| crystal | symmetry | theory | result |
|---|---|---|---|
| orthorhombic RuGa2 | Fddd | r2SCAN shifted to the HSE06 gap | long-wavelength refractive index 4.69; electronic dielectric constant 22.0; optical constant n at 589 nm 5.15; optical birefringence (λ → ∞) 0.434; Δn(589 nm) 0.782; energy at which direct absorption first reaches 1 per micrometre 1.52 eV |
| orthorhombic K3MoO(SH)S3 | Pmn21 | r2SCAN+rVV10 shifted to the HSE06 gap | long-wavelength refractive index 2.07; electronic dielectric constant 4.28; optical constant n at 589 nm 2.22; optical birefringence (λ → ∞) 0.153; Δn(589 nm) 0.236; Abbe number 7.5 |